Formula & Theory & Remark & Reaction enthalpy at 298 K [eV] \\
\hline
reaction MoF5(g) + 13/2 Si2Cl6(g) → MoSi2(s) + 39/4 SiCl4(g) + 5/4 SiF4(g) & ωB97M-V with measured sublimation enthalpies and rev-vdW-DF2's formation energy of the solid & this method missed its lab check & -9.90 \\